Simulation summary

- orthorhombic Sn3Ge2C3 (Cmm2, orthorhombic): PBEsol formation enthalpy 0.7 eV atom⁻¹
- monoclinic ordered W0.5Mo0.5S2 (Pm, monoclinic), two-dimensional crystal, 2 layers thick: PBE+D3(BJ) (remark: doubtful) electron affinity 4.1 eV
- tetragonal CoNiSi4 (P4/mmm, tetragonal), (101) surface plane, d_slab = 12.4 Å: PBE work function φ 4.9 eV
- orthorhombic LaYAl2O6 (Imm2, orthorhombic), Hg_Al, 1 in every 8 substituted: r2SCAN total magnetic moment per cell 1 μ_B, highest spin moment of any atom 0.225 μ_B